Calculated properties

formula  space group  method  result
ScAlO3  R32  GW (G0W0 from PBEsol)  calculated band gap 6.94 eV
TiWVN3  Imm2  LAK  density of states within about 0.2 eV of the Fermi level 0.574 states/eV per atom